First-principles data

At the r2SCAN+rVV10 level, the K2NiF4-type Ba2O4Pb (110) surface shows a surface energy of 0.93 J/m2.

At the r2SCAN+rVV10 level, the Mg3O8V2 (130) surface (space group Cmce) shows a surface energy of 1.14 J/m2.

At the r2SCAN level, the La2Ni (210) surface (space group Pnma) (no spin) shows a surface energy of 0.83 J/m2.

According to r2SCAN+rVV10, the Ag8In7Se8Te8Zr (021) surface (space group C2) has a surface energy of 0.37 J/m2.

At the r2SCAN level, the AlSi3Ti2 (115) surface (space group Amm2) shows a surface energy of 1.79 J/m2.

At the r2SCAN level, the (01-1) surface of Ti11O18 (space group P1) shows a surface energy of 1.29 J/m2.

According to PBEsol, the Heusler Ni2SnTi (210) surface (no spin) has a surface energy of 1.88 J/m2.

According to r2SCAN, the AlCuHg2Te4 (001) surface (space group I-42m) has a surface energy of 0.21 J/m2.